First-principles data

| compound | space group | case | method | remark | result | measured |
|---|---|---|---|---|---|---|
| CdHgZnTe3 | Imm2 | - | PBEsol | - | polycrystalline shear modulus in the Voigt-Reuss-Hill approximation 16.44 GPa; Hill Young's modulus E<sub>H</sub> 43.91 GPa; isotropic Poisson ratio (VRH) 0.335; aggregate compressional wave velocity V<sub>P</sub> 3.180 km s⁻¹; S-wave velocity of the polycrystalline material 1.584 km s⁻¹ | - |
| Zn<sub>4</sub>Cd<sub>2</sub>S<sub>3</sub>TeSe<sub>2</sub> | Cm | - | PBEsol0 | doubtful: it includes the strain energy of another functional's geometry | E<sub>mix</sub> (ref. Cd<sub>2</sub>Zn<sub>4</sub>S<sub>3</sub>Te<sub>3</sub> and Cd<sub>2</sub>Zn<sub>4</sub>S<sub>3</sub>Se<sub>3</sub>, both Cm) 15.27 meV/atom | - |
| (100) CrWSi<sub>4</sub> surface | C2/m | 7.7 Å thin film | rev-vdW-DF2 | doubtful | N(E) within ~0.2 eV of E<sub>F</sub> 0.644 states/eV per atom | - |
| (110) antifluorite Li<sub>2</sub>S surface | - | 8.1 Å thin film | HSE06@PBE | - | conduction band minimum below the vacuum level 1.57 eV | - |
| ordered AlAs<sub>0.8</sub>Sb<sub>0.2</sub> | I-4m2 | - | HSE06 | - | computed smallest direct gap 1.916 eV | - |
| In3AsP2 | P4mm | - | PET-OMat-S (machine-learned potential) | - | formation energy from the elements -0.02 eV atom⁻¹ | - |
| ordered Ge<sub>0.5</sub>Si<sub>0.5</sub>O<sub>2</sub> | C222<sub>1</sub> | - | PBE0@PBE | - | computed band-gap energy 7.22 eV | - |
| α-PbO | P4/nmm | sheet, 4 layers | GLLB-SC | - | computed band-gap energy 3.08 eV | bulk PbO (tetragonal, P4/nmm): band gap = 1.9 eV (indirect) |